Compound; Space group; Case; Functional; Remark; Effective mass of electrons [mₑ]; measured
C2H9N4O4Bi; Cc; -; r2SCAN+D3(BJ); -; 1.95; -
CH4N2Se; Pmc21; on the lattice of CH4N2S; r2SCAN+D3(BJ)-ATM+SOC; doubtful: a control may not isolate what it is meant to, or may not be quite as described; 1.37; -
Ga4N3F3; Cm; -; WC; -; 0.16; -
germanous oxide; Cmce; -; r2SCAN+rVV10; -; 0.38; -
S2TeY2; P-3m1; -; DFT-PBEsol; -; 0.60; -
C18H12; C2/c; at 0.5 gigapascals; SCAN+rVV10; -; 1.24; -
ClFNa; I4/mmm; -1.6% (110) biaxial strain; PBEsol+D3(BJ); -; 0.96; -
ordered Mg0.75Hg0.25Se0.5Te0.5; Amm2; -; DFT (r2SCAN); -; 0.14; -
ordered Mg0.6Hg0.4S0.8Se0.2; I-4m2; -; DFT (r2SCAN); -; 0.20; -
BiSbSc2Se6; Cm; [001]–[010] shear strain: +3%; r2SCAN+D3(BJ); -; 0.61; -
BaLi2O4Sn; I-42m; -; DFT (LDA); -; 0.44; -
Cs3FH2; P-3m1; -; PBEsol+D3; -; 0.52; -
carborundum; P3m1; -1% uniaxial strain parallel to [1-100]; EV93; -; 0.36; unstrained SiC (phase not stated): electron mass 0.6 m_e
AsF5Fr2O; I4mm; -2.4% uniaxial strain parallel to [110]; DFT (LDA); -; 0.64; -
Ca2GeO4; Ama2; on the lattice of Sr2GeO4; DFT-PBEsol; -; 0.40; -
Br5ClGeRb2; I4mm; +1.6% (001) biaxial strain; MGGAC; -; 0.54; -
CdMnSe2; Cm; -1.6% (001) biaxial strain; mBJ; -; 0.28; -
Lu2O5Sr3Te; P4/mmm; -; TASK; -; 0.49; -
ordered WSe1.25Te0.75; Cm; +2.4% uniaxial strain parallel to [010]; DFT (LDA); -; 0.53; -
Ge2H12B2N2; P21/c; -; LAK; -; 0.71; -
In2Al2B3N7; Imm2; -; r2SCAN+rVV10; -; 0.33; -
Ruddlesden-Popper Ba2ZrO4; I4/mmm; +1.5% shear strain between [001] and [100]; DFT (LDA); doubtful; 0.49; -
PbCdZnSe3; P3m1; -; DFT (r2SCAN); -; 0.58; -
CsAsCl6; F-43m; -; SCAN; -; 0.73; -